Task: estimate the r²SCAN result for dilute-limit O incorporation in Mo3N4Ti in P6_3mc.
Answer: enthalpy of solution of O substituting for N -2.61 eV, N-site substitutional solution enthalpy of O at solute saturation 0.98 eV and ΔV per O-for-N substitution 1.2 Å³

Q: What does r²SCAN give for dilute-limit O incorporation in ordered Hf0.75Zr0.25N in P6_3/mmc?
A: The enthalpy of solution of O substituting for N is -4.65 eV, the N-site substitutional solution enthalpy of O at solute saturation is 0.87 eV and the ΔV per O-for-N substitution is 0.2 Å³.

Q: What does r²SCAN give for dilute-limit O incorporation in CeLaN2 in R-3m?
A: The enthalpy of solution of O substituting for N is -6.32 eV, the N-site substitutional solution enthalpy of O at solute saturation is 0.18 eV and the ΔV per O-for-N substitution is -0.5 Å³.

Q: What does LDA give for dilute-limit O incorporation in N7Sc5Ti4 in C2/m?
A: The enthalpy of solution of O substituting for N is -6.83 eV, the N-site substitutional solution enthalpy of O at solute saturation is 0.38 eV and the ΔV per O-for-N substitution is -1.3 Å³.

Q: What does r²SCAN give for a dilute O solute in CePmN2 in R-3m?
A: The enthalpy of solution of O substituting for N is -6.57 eV, the N-site substitutional solution enthalpy of O at solute saturation is 0.02 eV and the ΔV per O-for-N substitution is -1.6 Å³.